Computed values

formula  symmetry  method  remark  result
Th2Pd3Ge4  Amm2  DFT-r2SCAN  -  volume 19.6 Å³/atom
MgB2O4  C2/c  DFT-r2SCAN  -  energy of formation -2.73 eV/atom
tetragonal RbNb4O5F  P4/mmm, tetragonal  DFT-r2SCAN  -  calculated band gap 0.00 eV
tetragonal Fe2Be  I4/mmm, tetragonal  DFT-r2SCAN  -  volume 10.4 Å³/atom
LiSrGaN2  P2/m  DD-r2SCANH with spin-orbit coupling  -  excess of the least direct gap over the band gap by DD-r2SCANH 0.00 eV
monoclinic CsHf(OH)5  Cm, monoclinic  DFT-r2SCAN  -  energy of formation -1.83 eV/atom
orthorhombic Li2BeSe2  Ibam, orthorhombic  r2SCAN+rVV10  without LO-TO splitting  top optical phonon 516 cm-1
rhombohedral VReO6  R3, rhombohedral  DFT-r2SCAN  -  energy of formation -1.98 eV/atom